## Cs₃Cr₂I₉ (space group No. 167)
r2SCAN+U+rVV10 results
energy separation to the next valence band of the same spin: 0.08 eV

## NaAcCd2O4 (space group I4/mmm)
r²SCAN results
total DOS at the Fermi energy calculated with SOC: 0.009 per eV per atom

## FePt₂ (space group No. 71)
r²SCAN results
real part ε1 of the complex permittivity for 633 nm light: -5.8
Im(ε) at 633 nm: 33

## LaCuAlGe₂ (space group No. 119)
r²SCAN results
ρλ figure of merit along the worst transport axis: 20.8 ×10⁻¹⁶ Ω m²

## RbNaPbSe2 (space group C2/m)
r2SCAN+rVV10 results
average volume per atom: 36 Å^3/atom

## BaLa₅ (space group No. 123)
r²SCAN results
imaginary dielectric function ε2 (interband only) at 3 eV: 7.0
imaginary dielectric function ε2 (interband only) at 5 eV: 2.3

## Y₂CoPdO₆ (space group No. 14)
HSE06 results
magnitude of the largest Co magnetic moment within atomic spheres: 2.55 Bohr magnetons

## BaRh3GeB (space group Cmcm)
r²SCAN results
unscreened free-electron (Drude) plasma energy: 2.07 eV
minimum unscreened ħω_p over polarizations: 1.76 eV
lowest plasmon frequency: 12.72 eV
solar absorptance at zero transmittance: 49 %
visible light transmission (VLT) through a 10 nm film: 26 %
energy width ΔE of the hyperbolic window: 0.00 eV

## osmium(IV) bromide (space group No. 61)
r2SCAN+rVV10 results
Os 5d orbital occupancy per atom: 6.4
occupied Os 5d band centre relative to the VBM: -3.17 eV
Br 4p orbital occupancy per atom: 5.2
occupied Br 4p band centre relative to the VBM: -3.17 eV

## β-dipotassium ditelluride
HSE06 results
theoretical Eg: 1.4 eV

## La₃MnWO₆S₃ (space group No. 176)
r²SCAN results
distance to the convex hull: 0.0 meV/atom
cohesive energy of the solid: 6.26 eV/atom
ρ: 6.53 g/cm³
E_form (SOC): -2.766 eV/atom

## RbSc(SeO₄)₂ (space group No. 147)
r²SCAN results
Vzz(Rb): 3.89 ×10²¹ V/m²
asymmetry parameter η of the Rb EFG tensor: 0.00
Rb quadrupolar coupling magnitude: 12.6 MHz
highest Rb NQR frequency: 6.28 MHz
Vzz(Sc): -0.81 ×10²¹ V/m²
asymmetry parameter η of the Sc EFG tensor: 0.00

## Ir₅In₂B₄ (space group No. 8)
r²SCAN results
elastic modulus c11: 400 GPa
elastic modulus c12: 133 GPa
elastic modulus c13: 140 GPa
elastic modulus c22: 286 GPa
elastic modulus c23: 159 GPa
elastic modulus c33: 395 GPa

## ordered W₀.₅Mo₀.₅S₂ (space group No. 164)
r2SCAN+rVV10 results
CBM effective mass: 0.76 m_e

## RbCr₂PaO₈ (space group No. 12)
r²SCAN results
CBM effective mass: 2.50 m_e

## Li₃YBi₂ (space group No. 164)
r²SCAN results
σ_abs/V for a small spherical nanoparticle in water at λ = 400–700 nm: 10 μm²/μm³
σ_abs/V for a small spherical nanoparticle in water at λ = 700–1350 nm: 1.6 μm²/μm³